First-principles data

| Formula | Symmetry | Case | Method | E_vac − E_F [eV] |
|---|---|---|---|---|
| Ru5Pt4 | I4/mmm | (001) surface, 7.6 Å film | mBEEF | 5.37 |
| VAgAl2 | P4/mmm | (110) surface, 3.9 Å film | r2SCAN | 4.19 |